DFT results

| crystal | space group | system | theory | remark | result |
|---|---|---|---|---|---|
| (101) tetragonal Hf₃Si₂ surface | #127 | slab thickness = 6.4 Å | r2SCAN | - | electronic DOS in a window of about ±0.2 eV centered on the Fermi energy 0.806 states/eV per atom |
| tetragonal GaCu₇Si₂ | #139 | - | r2SCAN | - | electronic DOS in a window of about ±0.4 eV centered on the Fermi energy 0.295 states/eV per atom |
| monoclinic Mo₅W₂Nb₅ | #12 | vanadium-for-Nb substitution (next to 6 Mo, 6 Nb and 2 W), substituted fraction x = 1/15 | rev-vdW-DF2 | doubtful: it includes the strain energy of another functional's geometry | substitutional energy 0.1 eV |
| monoclinic Sn₃Pb₄S₄Se₃ | #8 | As_S defect (site 3 of 4), substituted fraction x = 1/12 | r2SCAN | - | calculated energy gap between occupied and unoccupied states 0.000 eV |